First-principles data

| Formula | Case | Method | Remark | Result |
|---|---|---|---|---|
| HCOOH* → HCO* + OH* on Rh(211) precovered with 5.6 Cl atoms/nm² | 1.07 nm² cell | harmonic transition-state theory on r2SCAN+rVV10//rev-vdW-DF2 | the same calculation in rev-vdW-DF2 missed its lab check on clean surfaces' barriers; the barrier may be too high, as the path starts above the reactants' lowest state; the layer rearranges into a higher form than its reference, and a lower one may exist; the slab's lower magnetic state isn't used | log10 of the forward rate constant in s⁻¹ (200 °C) 3.0; log10 of the forward rate constant in s⁻¹ (300 °C) 4.6; log10 of the forward rate constant in s⁻¹ (400 °C) 5.7; log10 of the backward rate constant in s⁻¹ (300 °C, per site at unit coverages) 7.2; log10 of the reaction probability per collision from the gas (300 °C, if the layer doesn't block it) -5.7 |
| reaction Ni(CH2CHCH2)(Cp)* → Ni(CH2CCH2)(Cp)* + H* on Si-terminated NiSi2(111) precovered with 7.8 Cl per nm² | 1.15 nm² cell | harmonic transition-state theory on rev-vdW-DF2 | this method missed its lab check on clean surfaces' barriers; the surface itself rearranges; the layer rearranges into a higher form than its reference, and a lower one may exist; may be too fast, as any rise to the separated fragments isn't counted | log10 of the forward rate constant in s⁻¹ (200 °C) -18.4; log10 of the forward rate constant in s⁻¹ (300 °C) -13.1; log10 of the forward rate constant in s⁻¹ (400 °C) -9.4; log10 of the reaction probability per collision from the gas (300 °C, if the layer doesn't block it) -24.7 |
| Si3H8* dissociating to SiH3SiHSiH3* + H* on Ni/Si-terminated NiSi(111) at 1.9 acac/nm² | 1.54 nm² cell, acac: acetylacetonate | harmonic transition-state theory on optB88-vdW//rev-vdW-DF2 | the same calculation in rev-vdW-DF2 missed its lab check on clean surfaces' barriers; an adsorbed state may be short-lived | log10 of the forward rate constant in s⁻¹ (200 °C) 12.1; log10 of the forward rate constant in s⁻¹ (300 °C) 12.1; log10 of the forward rate constant in s⁻¹ (400 °C) 12.2 |
| reaction Ir(acac)(CO)2* → Ir(CO)2* + acac* on Ir(111) precovered with 5.0 C2H5 per nm² | 1.61 nm² cell, acac: acetylacetonate | harmonic transition-state theory on RPBE//rev-vdW-DF2 | DFT didn't follow the whole path; may be too fast, as any rise to the separated fragments isn't counted; the reactant is unbound in this method, so this means little | log10 of the forward rate constant in s⁻¹ (200 °C) -31.9; log10 of the forward rate constant in s⁻¹ (300 °C) -24.2; log10 of the forward rate constant in s⁻¹ (400 °C) -18.9 |
| surface reaction Al(CH3)3I* → Al(CH3)2I* + CH3* on η2 CuAl(001) (Al/Cu termination, b < c < a setting) | - | harmonic transition-state theory on RPBE//rev-vdW-DF2 | - | log10 of the forward rate constant in s⁻¹ (200 °C) 10.3; log10 of the forward rate constant in s⁻¹ (300 °C) 10.8; log10 of the forward rate constant in s⁻¹ (400 °C) 11.2; log10 of the backward rate constant in s⁻¹ (300 °C, per site at unit coverages) 5.5 |
| the reaction Me-amd* → CH3NC(CH2)NCH3* + H* on Al/Cu-terminated θ-CuAl2(101) | Me-amd: N,N'-dimethylacetamidinate | harmonic transition-state theory on r2SCAN+rVV10//rev-vdW-DF2 | the same calculation in rev-vdW-DF2 missed its lab check on barriers | log10 of the forward rate constant in s⁻¹ (200 °C) 1.5; log10 of the forward rate constant in s⁻¹ (300 °C) 3.4; log10 of the forward rate constant in s⁻¹ (400 °C) 4.7; log10 of the backward rate constant in s⁻¹ (300 °C, per site at unit coverages) 7.1 |
| the reaction CH3CH(CH3)OH* → CH3CH(CH2)OH* + H* on Ru(0001) precovered with 2.5 acac per nm² | 1.59 nm² cell, acac: acetylacetonate | harmonic transition-state theory on rev-vdW-DF2 | this method missed its lab check on clean surfaces' barriers; may be too fast, as any rise to the separated fragments isn't counted | log10 of the forward rate constant in s⁻¹ (200 °C) 4.0; log10 of the forward rate constant in s⁻¹ (300 °C) 5.5; log10 of the forward rate constant in s⁻¹ (400 °C) 6.5 |
| reaction Al(EtCp)(CH3)* → Al(EtCp)* + CH3* on Al/Ru-terminated RuAl(110) | - | harmonic transition-state theory on r2SCAN+rVV10//rev-vdW-DF2 | the same calculation in rev-vdW-DF2 missed its lab check on barriers; an adsorbate's ring lies on the surface, and has nearly left its metal; the slab's lower magnetic state isn't used | log10 of the forward rate constant in s⁻¹ (200 °C) 6.1; log10 of the forward rate constant in s⁻¹ (300 °C) 7.1; log10 of the forward rate constant in s⁻¹ (400 °C) 7.8 |
| OH_ads → H_ads + O_ads on Ti5Si3(0001), Si/Ti-terminated | - | harmonic transition-state theory on r2SCAN+rVV10//rev-vdW-DF2 | the same calculation in rev-vdW-DF2 missed its lab check on barriers; run without spin, with rev-vdW-DF2's change with spin added; the program warned about an electronic state | log10 of the forward rate constant in s⁻¹ (200 °C) 8.6; log10 of the forward rate constant in s⁻¹ (300 °C) 9.4; log10 of the forward rate constant in s⁻¹ (400 °C) 9.9 |
| decomposition of surface-bound CH3CNH to surface-bound CH2CNH and hydrogen adatom on Pt(111) | - | harmonic transition-state theory on RPBE//rev-vdW-DF2 | - | log10 of the forward rate constant in s⁻¹ (200 °C) -3.4; log10 of the forward rate constant in s⁻¹ (300 °C) -0.7; log10 of the forward rate constant in s⁻¹ (400 °C) 1.2; log10 of the backward rate constant in s⁻¹ (300 °C, per site at unit coverages) 6.1 |
| Al(CH3)2Cl* → Al(CH3)2* + Cl* on Al/Ni-terminated NiAl(110) with 3.2 preadsorbed PF3 per nm² | 0.94 nm² cell | harmonic transition-state theory on RPBE//rev-vdW-DF2 | it may split as it lands; no saddle was found on the path; may be too fast, as any rise to the separated fragments isn't counted; the reactant is unbound in this method, so this means little | log10 of the forward rate constant in s⁻¹ (200 °C) 10.7; log10 of the forward rate constant in s⁻¹ (300 °C) 11.2; log10 of the forward rate constant in s⁻¹ (400 °C) 11.5 |
| dissociation of adsorbed Si2H6 into adsorbed SiH3SiH2 and H on Br-covered, Si-terminated tetragonal WSi2(112) (6.4 Br nm⁻²) | 1.24 nm² cell | harmonic transition-state theory on RPBE//rev-vdW-DF2 | the surface itself rearranges; the layer has a lower arrangement that the search missed; the saddle has no imaginary mode on a rigid slab; the saddle is mainly another motion than the bond's breaking; the reactant is unbound in this method, so this means little | log10 of the forward rate constant in s⁻¹ (200 °C) -7.1; log10 of the forward rate constant in s⁻¹ (300 °C) -3.9; log10 of the forward rate constant in s⁻¹ (400 °C) -1.6 |